crystal & case & functional & remark & result \\
\hline
reaction of Rh(NH2)Cl2 with NH3 to form Rh(NH2)2Cl and HCl in the gas phase & - & collision-limit rate theory on PBE0-D3(BJ)//ωB97X-D3(BJ) & the same calculation in ωB97M-V missed its lab check on rates; no saddle was found, and the real rate may be far lower; needs a change of spin, so may be far slower; the pair may be trapped as a complex; a second search found a slower path, over a saddle & log10 of an upper bound on the rate constant in cm³ molecule⁻¹ s⁻¹ (100 °C, singlet path, high-pressure limit) -15.4; log10 of an upper bound on the rate constant in cm³ molecule⁻¹ s⁻¹ (200 °C, singlet path, high-pressure limit) -14.2; log10 of an upper bound on the rate constant in cm³ molecule⁻¹ s⁻¹ (300 °C, singlet path, high-pressure limit) -13.5; log10 of an upper bound on the rate constant in cm³ molecule⁻¹ s⁻¹ (400 °C, singlet path, high-pressure limit) -12.9 \\
ligand redistribution WH3(O)F(g) + BH3(g) → WH4(O)(g) + BH2F(g) & - & collision-limit rate theory on PW6B95-D3(BJ)//ωB97X-D3(BJ) & not checked against measurements; no saddle was found, and the real rate may be far lower & log10 of an upper bound on the rate constant in cm³ molecule⁻¹ s⁻¹ (100 °C, high-pressure limit) -14.7; log10 of an upper bound on the rate constant in cm³ molecule⁻¹ s⁻¹ (200 °C, high-pressure limit) -13.3; log10 of an upper bound on the rate constant in cm³ molecule⁻¹ s⁻¹ (300 °C, high-pressure limit) -12.4; log10 of an upper bound on the rate constant in cm³ molecule⁻¹ s⁻¹ (400 °C, high-pressure limit) -11.8 \\
gas-phase ligand exchange MnCp2 + Al(CH3)3 → Mn(CH3)Cp + Al(CH3)2Cp & - & collision-limit rate theory on ωB97M-V//ωB97X-D3(BJ) & not checked against measurements; no saddle was found, and the real rate may be far lower; a ground state's spin is unsure & log10 of an upper bound on the rate constant in cm³ molecule⁻¹ s⁻¹ (100 °C, high-pressure limit) -17.7; log10 of an upper bound on the rate constant in cm³ molecule⁻¹ s⁻¹ (200 °C, high-pressure limit) -15.8; log10 of an upper bound on the rate constant in cm³ molecule⁻¹ s⁻¹ (300 °C, high-pressure limit) -14.6; log10 of an upper bound on the rate constant in cm³ molecule⁻¹ s⁻¹ (400 °C, high-pressure limit) -13.8 \\
the gas-phase ligand exchange RhCl(CO)2 + BBr3 → RhBr(CO)2 + BBr2Cl & - & collision theory for hard spheres 5 Å across & not checked against measurements; no saddle was found, and the real rate may be far lower & log10 of an upper bound on the rate constant in cm³ molecule⁻¹ s⁻¹ (100 °C, high-pressure limit) -9.7; log10 of an upper bound on the rate constant in cm³ molecule⁻¹ s⁻¹ (200 °C, high-pressure limit) -9.6; log10 of an upper bound on the rate constant in cm³ molecule⁻¹ s⁻¹ (300 °C, high-pressure limit) -9.6; log10 of an upper bound on the rate constant in cm³ molecule⁻¹ s⁻¹ (400 °C, high-pressure limit) -9.5 \\
gas-phase ligand exchange TiH2CpCl + SiH4 → TiH3Cp + SiH3Cl & - & collision-limit rate theory on PBE0-D3(BJ)//ωB97X-D3(BJ) & not checked against measurements; no saddle was found, and the real rate may be far lower; one step's saddle wasn't found in DFT & log10 of an upper bound on the rate constant in cm³ molecule⁻¹ s⁻¹ (100 °C, high-pressure limit) -26.8; log10 of an upper bound on the rate constant in cm³ molecule⁻¹ s⁻¹ (200 °C, high-pressure limit) -22.8; log10 of an upper bound on the rate constant in cm³ molecule⁻¹ s⁻¹ (300 °C, high-pressure limit) -20.2; log10 of an upper bound on the rate constant in cm³ molecule⁻¹ s⁻¹ (400 °C, high-pressure limit) -18.3 \\
reaction of RhCl(CO)2 with PH3 to form Rh(PH2)(CO)2 and HCl in the gas phase & - & collision-limit rate theory on ωB97M-V//ωB97X-D3(BJ) & this method missed its lab check on rates; no saddle was found, and the real rate may be far lower; the pair may be trapped as a complex & log10 of an upper bound on the rate constant in cm³ molecule⁻¹ s⁻¹ (100 °C, high-pressure limit) -16.0; log10 of an upper bound on the rate constant in cm³ molecule⁻¹ s⁻¹ (200 °C, high-pressure limit) -14.6; log10 of an upper bound on the rate constant in cm³ molecule⁻¹ s⁻¹ (300 °C, high-pressure limit) -13.6; log10 of an upper bound on the rate constant in cm³ molecule⁻¹ s⁻¹ (400 °C, high-pressure limit) -12.9 \\
ligand redistribution BH2Br(g) + AlH3(g) → BH3(g) + AlH2Br(g) & - & collision theory for hard spheres 5 Å across & not checked against measurements; no saddle was found, and the real rate may be far lower; the pair may be trapped as a complex & log10 of an upper bound on the rate constant in cm³ molecule⁻¹ s⁻¹ (100 °C, high-pressure limit) -9.3; log10 of an upper bound on the rate constant in cm³ molecule⁻¹ s⁻¹ (200 °C, high-pressure limit) -9.3; log10 of an upper bound on the rate constant in cm³ molecule⁻¹ s⁻¹ (300 °C, high-pressure limit) -9.2; log10 of an upper bound on the rate constant in cm³ molecule⁻¹ s⁻¹ (400 °C, high-pressure limit) -9.2 \\
the gas-phase oxidative addition Ir(acac)(CO) + HBr → IrH(acac)Br(CO) & acac: acetylacetonate & collision theory for hard spheres 5 Å across & not checked against measurements; no saddle was found, and the real rate may be far lower; may be far slower at low pressure & log10 of an upper bound on the rate constant in cm³ molecule⁻¹ s⁻¹ (100 °C, high-pressure limit) -9.6; log10 of an upper bound on the rate constant in cm³ molecule⁻¹ s⁻¹ (200 °C, high-pressure limit) -9.5; log10 of an upper bound on the rate constant in cm³ molecule⁻¹ s⁻¹ (300 °C, high-pressure limit) -9.5; log10 of an upper bound on the rate constant in cm³ molecule⁻¹ s⁻¹ (400 °C, high-pressure limit) -9.4 \\